First-principles data

According to r2SCAN+D3(BJ)-ATM, a (100) slab of tetragonal Zr2PdH2 (I4/mmm) (4.7 Å film) has a surface energy of 1.98 J/m2.
According to MACE-MPA-0 (machine-learned potential), the (100) surface of Ti6CN2O3 (C2/m) (19.1 Å film) has a surface energy of 1.23 J/m2.
At the DFT-LDA level, a (10-10) slab of trigonal Ti3Pd4In2 (P-3m1) (7.7 Å film) (remark: doubtful: it includes the strain energy of another functional's geometry) shows a surface energy of 1.76 J/m2.
According to vdW-DF2, a (110) slab of tetragonal AgZnTe2 (I-42d) (4.4 Å film) (remark: doubtful: it includes the strain energy of another functional's geometry) has a surface energy of 0.24 J/m2.
According to DFT-LDA, the (10-10) surface of PdF3 (P321) (10.9 Å film) (remark: doubtful: it includes the strain energy of another functional's geometry) has a surface energy of 0.42 J/m2.
According to r²SCAN, the (001) surface of ScGe2 (Cmcm) (5.7 Å film) has a surface energy of 1.30 J/m2.
At the GGA-PBEsol level, the (101) surface of Rh5Zn4Si (P4/mmm) (5.8 Å film) shows a surface energy of 2.29 J/m2.
At the GGA-PBEsol level, a (100) slab of tetragonal YAuO (P4/nmm) (5.7 Å film) shows a surface energy of 1.13 J/m2.